{"compound": "PtPdNi2", "space_group": "R3m", "method": "GGA-PBE", "calculated band gap [eV]": 0.00}
{"compound": "Al3Ni2", "space_group": "R-3m", "system": "+3% biaxial strain in the (11-20) plane", "method": "SevenNet-l3i5 (machine-learned potential)", "energy relative to the unstrained cell [meV/atom]": 12.05, "mean in-plane stress, positive in tension [GPa]": 4.511}
{"compound": "ScTaV2Re2", "space_group": "Imm2", "method": "r²SCAN", "density of states within about 0.2 eV of the Fermi level [states/eV per atom]": 0.404}
{"compound": "ordered Ge0.125Si0.875", "space_group": "Pmm2", "method": "r²SCAN", "shear modulus (Hill average) [GPa]": 67.43, "Young's modulus (Hill average) [GPa]": 163.3, "Poisson's ratio (Hill average)": 0.211, "Vickers hardness (empirical estimate) [GPa]": 10.18, "longitudinal speed of sound in a polycrystal [km/s]": 8.203}